Computed values

a-Y<sub>0.54</sub>Si<sub>0.27</sub>Ti<sub>0.12</sub>Hf<sub>0.07</sub>O<sub>1.73</sub> by r²SCAN+rVV10 (remark: a learned potential made the glass; this method failed its lab check; its conductivities tend to be low) → thermal conductivity (Allen-Feldman, 100 K) 0.422 W/m-K, thermal conductivity (Allen-Feldman, 150 K) 0.574 W/m-K, thermal conductivity (Allen-Feldman, 200 K) 0.678 W/m-K, thermal conductivity (Allen-Feldman, 250 K) 0.750 W/m-K, thermal conductivity (Allen-Feldman, 400 K) 0.864 W/m-K, thermal conductivity (Allen-Feldman, 500 K) 0.900 W/m-K
amorphous Ta2O5, P on O's site, mean over sites by DFT-HSE06 (remark: this method failed its lab check; a learned potential made the glass) → Anderson effective correlation energy U for the 0 charge state -0.39 eV
amorphous Si51Mg49 oxide by r²SCAN+rVV10 (remark: a learned potential made the glass) → Cahill-Pohl minimum thermal conductivity at 300 K 1.2 W/m-K, glass-limit thermal conductivity from Cahill's formula for T ≫ Θ<sub>D</sub> 1.5 W/m-K, v<sub>L</sub> 6.46 km s⁻¹, transverse speed of sound 3.66 km s⁻¹
a-Sn<sub>0.71</sub>In<sub>0.2</sub>Ga<sub>0.09</sub>O<sub>1.86</sub> by r²SCAN+rVV10 (remark: a learned potential made the glass) → harmonic specific heat at 100 K 0.158 J/(g K), harmonic specific heat at 150 K 0.236 J/(g K), harmonic specific heat at 200 K 0.297 J/(g K), harmonic specific heat at 250 K 0.343 J/(g K), harmonic specific heat at 300 K 0.377 J/(g K), harmonic specific heat at 400 K 0.420 J/(g K)